Simulation summary

initially clean Mo(100) with 5.1 F atoms added per nm², recoil ejection of MoF from the surface, kick along the outward normal to the group MoF as a whole with ligands that it shared with its neighbours, which has 9 Mo-Mo and 1 F-Mo bonds to the surface and whose Mo lies 1.48 Å below the highest atom, 0.79 nm² cell at 0 K
functional: DFT (r2SCAN)
mean length of the Mo-Mo bonds anchoring it to the surface, before the kick: 2.91 Å
fluorine–molybdenum bond length to the surface before the kick: 2.14 Å
pre-kick Mo-F bond length in the group: 2.14 Å
initial net Bader charge of the group: -0.45 e
q_Bader of the kicked Mo (before the kick): 0.24 e
pre-recoil average Bader net charge of the molybdenum atoms bonded to it: 0.14 e